With DFT-PBEsol, we obtain for ordered Ge0.4Si0.6 [C2/m] (+2.4% biaxial strain in the (001) plane) a ⟨σ_∥⟩ (tension positive) of 3.595 GPa.
With DFT-PBE, we obtain for BaAlSiH [P3m1] (-2.4% biaxial strain in the (0001) plane) a ⟨σ_∥⟩ (tension positive) of -3.710 GPa.
Calculations on rhombohedral antimony (+2.25% biaxial strain in the (11-20) plane, other dimensions held) with DFT-PBE yield a ⟨σ_∥⟩ (tension positive) of 1.578 GPa.
With DFT-PBE, we obtain for ordered Sn0.6Ge0.2Si0.2 [R3m] (-1% biaxial strain in the (0001) plane) a ⟨σ_∥⟩ (tension positive) of -0.999 GPa.
With DFT-PBE, we obtain for Cd2SnGeO6 [R3] (+2.4% biaxial strain in the (0001) plane, other dimensions held) a ⟨σ_∥⟩ (tension positive) of 8.031 GPa.
With rSCAN, we obtain for ordered Sn0.2Si0.3Ge0.5 [I-4m2] (-2.4% biaxial strain in the (001) plane) a ⟨σ_∥⟩ (tension positive) of -3.428 GPa.
With DFT-PBEsol, we obtain for ordered Ge1.5Si1.5N4 [P-6] (+2% biaxial strain in the (0001) plane, other dimensions held) a ⟨σ_∥⟩ (tension positive) of 9.579 GPa.
With DFT-PBEsol, we obtain for GeO8Si2Sn [Imm2] (+2.4% biaxial strain in the (100) plane) a ⟨σ_∥⟩ (tension positive) of 13.53 GPa.